Simulation summary

When Cd₂Zn₃S₅ (#119) is calculated with DFT (PBEsol) (remark: without LO-TO splitting), the highest zone-center phonon is 319 cm-1.
When Zr₂SSe₂Te (#156) (lattice fixed to that of Ge₂SSe₂Te) is calculated with rVV10, the lowest optical phonon at the zone centre (negative if imaginary) is 22.52 cm⁻¹.